First-principles data

* ZnGa$_2$Se$_2$S$_2$ (C2): r²SCAN+rVV10 density 4.58 g/cm³, energy above competing phases 22 meV/atom, cohesive energy 3.56 eV/atom
* Ti$_6$Al$_2$Ge$_4$C$_3$ (C2/c): DFT (r2SCAN) bulk modulus 137 GPa
* KGaTe$_2$ (I4/mcm): r²SCAN+rVV10 volume 32 Å³ per atom
* Sc$_2$CI$_2$ (P$\bar{3}$m1): r²SCAN+rVV10 barrier to sliding 1.13 meV/Å², barrier to sliding, at the harder gap if there are two 1.13 meV/Å²
* InO(NO$_3$) (P2$_1$/c): G0W0 from r²SCAN calculated band gap by G0W0 4.63 eV
* magnesium oxide: r²SCAN+U formation energy -3.0 eV per atom [lab value: formation enthalpy = -601.7 kJ/mol (NaCl type, 298 K)]
* SrSiO$_2$(OH)$_2$ (Cc): DFT (r2SCAN) formation energy -2.4 eV per atom
* FeW4(N2)2(N3)22Br (P1): r²SCAN+rVV10 net magnetic moment 0.0 μB per atom